{"formula": "gas-phase reaction Ni(CO)3(PEt3) → Ni(CO)2(PEt3) + CO", "xc": "a collision-limit estimate on ωB97M(2)//PBE0-D3(BJ)", "remark": "not checked against measurements", "log10 of an upper bound on the high-pressure rate constant in s⁻¹ at 200 °C": 0.4, "log10 of an upper bound on the high-pressure rate constant in s⁻¹ at 300 °C": 3.7, "log10 of an upper bound on the high-pressure rate constant in s⁻¹ at 400 °C": 5.9}
{"formula": "F diffusion into the Mo(110) surface", "case": "1.8 F atoms/nm², from its most stable site on the surface to that 2.15 to 4.3 Å deep", "xc": "r2SCAN+rVV10 + harmonic transition-state theory on rescaled rev-vdW-DF2 geometries and vibrations", "remark": "not checked against measurements", "decadic logarithm of the 200 °C rate coefficient in s⁻¹": -55.6, "decadic logarithm of the 300 °C rate coefficient in s⁻¹": -43.8, "decadic logarithm of the 400 °C rate coefficient in s⁻¹": -35.5}
{"formula": "Ti5Si3", "sg": "P63/mcm", "xc": "r2SCAN", "ΔH_f [eV per atom]": -0.81, "measured": "formation enthalpy -580.3 kJ/mol (298 K)"}
{"formula": "F2 adsorbed on amorphous SiO2 with 4.1 Si-CH3 per nm²", "case": "coverage 0.69 per nm², intact", "xc": "r2SCAN+rVV10", "remark": "not checked against measurements; one small patch, and a learned potential made the glass; at best metastable, as a reacted form is lower in r2SCAN+rVV10", "ΔE_ads (negative means binding) [eV]": -0.19}
{"formula": "an α-In2Se3-type monolayer of In2S3", "case": "at +4% biaxial strain, uniform polarization reversal at fixed lattice", "xc": "r2SCAN", "remark": "not checked against measurements", "switching barrier [meV per 5-atom cell]": 119.81}
{"formula": "gas-phase reaction Ir(C5Me5)(chd) + H2 → IrH(chd) + C5Me5H", "case": "chd: 1,3-cyclohexadiene", "xc": "transition-state theory on ωB97M-V//PBE0-D3(BJ)", "remark": "not checked against measurements; the saddle lies below the separated products; oxidative addition wasn't searched", "decadic logarithm of the rate per molecule (s⁻¹) at T = 200 °C with 100 Pa of the co-reactant": -17.9, "decadic logarithm of the rate per molecule (s⁻¹) at T = 300 °C with 100 Pa of the co-reactant": -12.9, "decadic logarithm of the rate per molecule (s⁻¹) at T = 400 °C with 100 Pa of the co-reactant": -9.4}
{"formula": "melt-quenched amorphous InGaZnO4 (quench rate 3 K/ps)", "case": "In atom (bonded to 6 O; 3.56 Å from the defect) at interstitial H (charge -1; as H on metal; nearest metals In at 1.8 Å, Zn at 1.9 Å, Zn at 2.1 Å, Zn at 2.3 Å and In at 3.2 Å)", "xc": "LAK on r2SCAN geometries", "remark": "such values missed their lab check, which had only other elements; a learned potential made the glass; usually not the lowest form at this charge; includes a lasting rearrangement of the glass; the sign means little, as η is near 1", "C_Q(¹¹⁵In) [MHz]": 141}
{"formula": "the gas-phase reaction Cu(thd)2 + HF → CuF(thd) + Hthd", "case": "thd: 2,2,6,6-tetramethyl-3,5-heptanedionato", "xc": "transition-state theory on r2SCAN-D4//ωB97M-V", "remark": "not checked against measurements; the saddle lies below the separated products; the barrier from the reactants' complex may be much higher", "decadic logarithm of the rate per molecule (s⁻¹) at T = 200 °C with 100 Pa of the co-reactant": 2.2, "decadic logarithm of the rate per molecule (s⁻¹) at T = 300 °C with 100 Pa of the co-reactant": 2.6, "decadic logarithm of the rate per molecule (s⁻¹) at T = 400 °C with 100 Pa of the co-reactant": 2.7}
{"formula": "amorphous Si3N4 with 4.3 NH2 and 4.3 NH per nm²", "case": "surface N atom (bonded to 4 Si; 4.0 Å below the adsorbate-free surface's top heavy atom) beside reacted NF3 (split into N2 (with N from the slab, with no bond to the surface), 2 × F (on Si) and HF (with H from the slab, with no bond to the surface)), coverage 0.86 per nm²", "xc": "r2SCAN ΔSCF on r2SCAN+rVV10 geometries", "remark": "its lab check passed, but had no case like this; one small patch, and a learned potential made the glass; the surface is metastable, as it has a lower form; other products may be lower", "N 1s XPS binding energy referred to the vacuum level of the surface before adsorption and calibrated to a single measured peak [eV]": 401.83, "N 1s BE shift from the substrate signal [eV]": 0.81, "initial-state contribution to the N 1s core-level shift relative to the substrate peak [eV]": 0.91, "N 1s core-level shift from the substrate line (final-state part only) [eV]": -0.10}
{"formula": "InAs (F-43m) with Cd on 3.7% of the In sites (6.6×10²⁰ cm⁻³)", "case": "periodic array of neutral dopants, at the undoped r2SCAN+rVV10 lattice, no spin-orbit coupling", "xc": "r2SCAN", "remark": "not checked against measurements", "Fermi-surface band velocity as a fraction of the undoped band's, corrected for folding by the dopant superlattice": 0.99, "retained spectral weight (unfolded band, Fermi surface) [%]": 94, "contribution of cadmium orbitals to the band on the Fermi surface (FS) [%]": 3.0, "wavefunction weight of the undoped band on the replaced atom at k_F [%]": 1.0}
{"formula": "gas-phase dissociative electron attachment e⁻ + GeMeEt → GeEt + CH3⁻", "xc": "PBE0-D3(BJ)//ωB97X-D3(BJ)", "remark": "not checked against measurements", "thermochemical threshold at 0 K [eV]": 2.74}
{"formula": "pristine TiN(100) against an amorphous SiO2 surface carrying 4.1 OH groups per nm²", "case": "initial uptake of tricarbonyl(trimethylenemethane)ruthenium after the inhibitor butylamine (100 Pa; a full layer wherever it stays), precursor at 10 Pa", "xc": "transition-state theory on r2SCAN+rVV10 (no better than guessing on published processes)", "remark": "this method missed its lab check on sticking probabilities; first steps on ideal surfaces, not a film's selectivity; one patch of a glass that a learned potential made; the reference surface relaxed to a lower form; the slab has a lower form; this approach missed its lab check on selectivity; uptake on TiN(100) may be too low", "log10 of the uptake rate ratio, TiN(100) versus SiO2, 150 °C": -39.0}
{"formula": "AlN", "case": "interstitial Ru atom", "xc": "HSE06", "nearest-neighbor Ru-N distance (charge state +3) [Å]": 2.00, "nearest-neighbor Ru-N distance (charge state +2) [Å]": 2.14, "nearest-neighbor Ru-N distance (charge state +1) [Å]": 2.22, "nearest-neighbor Ru-N distance (charge state 0) [Å]": 2.17, "nearest-neighbor Ru-N distance (charge state -1) [Å]": 1.95, "nearest-neighbor Ru-N distance (charge state -2) [Å]": 2.04}
{"formula": "atomic H adsorbed on Si-terminated TiSi(210) (axes b < c < a)", "xc": "rev-vdW-DF2", "shortest H–Si bond length between adsorbate and surface [Å]": 1.77, "shortest H–Ti bond length between adsorbate and surface [Å]": 1.94}
{"formula": "a-GaZnO (Ga:Zn = 5:1)", "case": "O atom (bonded to 1 Ga and 3 Zn at 1.86 to 2.14 Å), defect-free, quenched sample 2", "xc": "HSE06 on r2SCAN geometries", "remark": "such values missed their lab check; a learned potential made the glass", "¹⁷O QCC (C_Q) [MHz]": 2.53}
{"formula": "Pt_2 cluster on uncovered β-Mo2N(001)", "case": "lowest form found, unreacted with the surface", "xc": "PBEsol", "remark": "the same calculation in r2SCAN+rVV10 missed its lab check; rests on an intact structure that is metastable against reacting with the surface; the flat form may be barely stable, or a saddle", "cluster binding energy per atom vs. separated adatoms on the surface (positive = bound) [eV]": -0.80, "reaction energy for cluster(N) → cluster(N−1) + isolated adatom, all adsorbed [eV]": -1.59, "formation energy per atom with respect to bulk metal [eV]": 0.78}
{"formula": "the gas-phase dissociative ionization e⁻ + Hdmpd → (CH3)2CCHCCH2⁺ + CH3 + 2 e⁻", "case": "parent molecule: 2,4-dimethyl-1,3-pentadiene", "xc": "CCSD(T)//ωB97X-D3(BJ)", "thermochemical threshold at 0 K [eV]": 10.41}
{"formula": "H:Si(001)-2×1", "case": "band of the antisymmetric B-H stretch of BH2 bonded to two Si (one mode per cell) at the reacting site after the step BH3(g) + H* → BH2* + H2(g) (at a surface Si atom), 2.4 nm² cell", "xc": "PBEsol", "remark": "the product may have lower forms", "average length of the stretching bonds [Å]": 1.215}
{"formula": "second intermediate in the cleavage of the Ta–O bond of the Ta2O5 cluster model TaO(OH)2-OTaO(OH)2 by H2PO4⁻ in aqueous solution", "case": "3 further explicit waters, etchant at 1 mol/L, a path on which the metal first binds the new group; at this point: with the bond whole and a new group other than water on the metal", "xc": "B3LYP-D4/C-PCM", "Ta-O bond distance (bond to the leaving group) [Å]": 2.390}
{"formula": "splitting of an adsorbed N2H4 molecule into 2 NH2 adspecies on W(110)", "xc": "RPBE//rev-vdW-DF2", "remark": "not checked against measurements", "surface reaction energy ΔE, each adsorbate in its own cell [eV]": -2.68}
{"formula": "gas-phase ion-pair dissociation e⁻ + HOCO → CO2⁺ + H⁻ + e⁻", "case": "parent molecule: hydroxyformyl radical", "xc": "CCSD(T)//ωB97X-D3(BJ)", "remark": "not checked against measurements", "thermochemical threshold at 0 K [eV]": 12.96}
{"formula": "fcc Cu(111) / 4 atomic planes of CsCl-type RuAl(110) / fcc Cu(111) junction", "case": "listed from the bottom up, matched at 18:8:18 surface cells, strained by up to 1.6%, close-packed rows parallel, the two leads aligned", "xc": "LDA + Landauer transport", "remark": "the same calculation in r2SCAN missed its lab check on sharp joins of pure metals; an idealized interface; its magnetic state is unsure", "spin-up resistance-area product [fΩ m²]": 3.41, "spin-resolved specific resistance (spin down) [fΩ m²]": 3.41}
{"formula": "monoclinic ZrO2", "case": "Cu substituting for Zr, charge +2, spin 3/2, about C1 symmetry, nucleus: Zr with 7 O at 2.04 to 2.36 Å, 2.36 Å from the atom with the most spin", "xc": "DD-PBE0 on HSE06 geometries", "remark": "hardly checked against measurements for such a metal; a lower, rearranged state exists; the ground state is unsure; the isotropic part lacks core polarization", "anisotropic component (A∥ − A_iso)/2 of the ⁹¹Zr hyperfine tensor [MHz]": -0.19}
{"formula": "isolated slab with 2 metal-atom layers built from bulk ferroelectric Pca21 HfO2 in the (001) orientation", "case": "polar axis c, 1×2 cell, with 1 × (O²⁻ added on the positive face and O²⁻ taken off on the negative face) per 52 Å² cell, faces named by its polarization as cut", "xc": "r2SCAN+rVV10", "remark": "not checked against measurements; the film left that phase as it relaxed, and what it became depends on the search", "surface excess energy per unit area relative to the parent crystal, averaged over both sides [J/m2]": 1.681, "energy above the bulk monoclinic (P21/c) polymorph [meV per cation]": 1419.0, "vacuum level difference between the polar faces (positive minus negative) [eV]": 0.00}
{"formula": "wurtzite Al0.67Sc0.33N(0001) thin-film capacitor with its top and bottom Al(111) electrodes shorted together", "case": "8 cation planes thick, ordered alloy with zigzag chains of the rarer cation, fcc Al strained to fit the film, abrupt single-domain model, with 1/3 N removed and 1/3 O added for each outermost cation at its top interface, polarized away from the top interface", "xc": "TASK on r2SCAN+rVV10 geometries", "remark": "not checked against measurements", "out-of-plane electric field in the film (negative when opposite to the polarization) [MV/cm]": 1.8}
{"formula": "amorphous indium gallium zinc oxide with an atomic ratio of In:Ga:Zn = 3:1:2", "case": "Zn atom (bonded to 4 O at 1.98 to 2.09 Å), defect-free, quenched sample 1", "xc": "r2SCAN with semicore states", "remark": "such values missed their lab check; a learned potential made the glass", "C_Q(⁶⁷Zn) [MHz]": 26.2}
{"formula": "Ir(111) with a terrace O density of 1.0 per nm²", "case": "etch step *IrO + *O → IrO2(g) (the Ir is an adatom, and takes O from the terrace), 1.02 nm² cell", "xc": "transition-state theory on rev-vdW-DF2//r2SCAN+rVV10", "remark": "not checked against measurements; a higher saddle may lie on the way; the products lie above the transition state", "log10 of the rate constant for crossing the barrier (in s⁻¹) at 25 °C": -2.4, "log10 of the rate constant for crossing the barrier (in s⁻¹) at 250 °C": 4.2, "log10 of the rate constant for crossing the barrier (in s⁻¹) at 600 °C": 7.7}
{"formula": "hcp Ru(0001) with an ordered adlayer of one H atom per primitive surface cell", "case": "primitive surface cell", "xc": "r2SCAN", "remark": "the layer's order was imposed", "mean Ru-H bond length at the interface with the substrate, added-atom bonds only [Å]": 1.87}
{"formula": "gas-phase ion-pair dissociation e⁻ + WOCl2 → WOCl⁺ + Cl⁻ + e⁻", "xc": "B2GP-PLYP-D3(BJ)//ωB97X-D3(BJ)", "remark": "not checked against measurements; a ground state's spin is unsure", "thermochemical threshold at 0 K [eV]": 9.60}
{"formula": "bare NiSi (010) substrate (Pnma axes, b < a, c)", "case": "C atom (bonded to 3 H and N; one of 6 alike) of intact adsorbed SiH(NMe2)3, coverage 0.89 per nm²", "xc": "r2SCAN on r2SCAN+rVV10 geometries", "remark": "the thin slab distorts; the surface is metastable, as it has a lower form; at best metastable, as a reacted form is lower", "ground-state Bader charge of C [e]": 0.38, "range (max − min) of C 1s shifts over like atoms in the initial-state approximation [eV]": 0.55}
{"formula": "amorphous indium gallium zinc oxide with an atomic ratio of In:Ga:Zn = 2:1:3", "case": "In atom (bonded to 6 O; 3.85 Å from the defect) at an O vacancy holding two H (charge 0; as two H on metals; the missing O was bonded to 1 In, 1 Ga and 2 Zn; nearest metals Ga at 1.9 Å, Zn at 2.1 Å, Zn at 2.1 Å, In at 2.4 Å and Zn at 3.3 Å)", "xc": "HSE06 on r2SCAN geometries", "remark": "such values missed their lab check, which had only other elements; a learned potential made the glass", "C_Q(¹¹⁵In) [MHz]": -276}
{"formula": "wurtzite Al0.83Sc0.17N with Lu on 16.7% of the cation sites", "case": "stress-free, one quasi-random Al32Sc8Lu8N48 cell, uniform polarization reversal through the layered hexagonal structure", "xc": "PBEsol", "remark": "the same calculation in r2SCAN+rVV10 missed its lab check; real films switch at far lower fields", "intrinsic coercive field from the maximum slope of the switching path, forward [MV/cm]": 12.6, "backward-switching intrinsic E_c, from the steepest gradient of the energy–polarization path [MV/cm]": 14.0}